- La2YGa4 (Immm): r2SCAN resistivity times mean free path along worst axis 58.1 ×10⁻¹⁶ Ω m², spin polarisation of current 20 %
- monoclinic La₈Co₄Au (C2/m): r2SCAN resistivity times mean free path along worst axis 39.0 ×10⁻¹⁶ Ω m²